1. SnPb5O8 (space group P-1): r²SCAN+rVV10 lowest photon energy hν with α ≥ 10 μm⁻¹ 3.043 eV, R at 589 nm 18.87 %, n at 589 nm 2.536, imaginary part of the refractive index at 589 nm 0.000, n at 193 nm 1.583, imaginary part of the refractive index at 193 nm 1.402
2. CsPbBr3 (space group No. 63), uniaxial strain ε = +2% along [100]: PET-OMat-S (machine-learned potential) strain energy per atom 1.071 meV/atom, longitudinal stress in uniaxial tension (+) or compression (−) 0.416 GPa
3. HfZrPt12In2 (space group No. 139): rMS-RPBEl average DOS within approximately ±0.4 eV of the Fermi level 0.470 states/eV per atom
4. Li2Nb2Se3S (space group P3m1): PBEsol (remark: without LO-TO splitting) highest optical phonon frequency at Γ 425 cm⁻¹